Simulation summary

## CdAlSbTe [Pmm2]
r²SCAN results
formation enthalpy: -0.4 eV per atom

## La2C [R-3m]
r²SCAN results
formation enthalpy: -0.2 eV per atom

## RaF2 [Fm-3m]
r²SCAN results
formation enthalpy: -4.1 eV per atom

## In3AsSe2S [Cm]
r2SCAN+rVV10 results
formation enthalpy: -0.6 eV per atom

## LaMoO4 [C2/c]
r2SCANh results
formation enthalpy: -2.9 eV per atom

## Mg3ZnO4 [Pm-3m]
r²SCAN results
formation enthalpy: -2.6 eV per atom

## Y2Ge [Pnma]
r²SCAN results
formation enthalpy: -0.8 eV per atom

## BiGa2S4 [P4/nnc]
HSE06+D3 results
formation enthalpy: -0.7 eV per atom